Computed values

[r²SCAN on HSE06 geometries] monoclinic hafnium dioxide (P2_1/c), cobalt interstitial, net charge +2, spin state S = 1/2, defect symmetry ~Ci: total cobalt spin population = 1.01 electrons, total hafnium spin population = 0.00 electrons, total oxygen spin population = -0.01 electrons